r²SCAN gives MnCu7 [I4/mmm] a near-Fermi-level density of states (DOS, window half-width ≈ 0.4 eV) of 0.328 states/eV per atom and a largest single-site spin moment (m_max) of 3.943 Bohr magnetons. BEEF-vdW predicts that FeCo₂Ir₂ZnGa₂ [P4mm] has a V/N of 13.0 Å3/atom.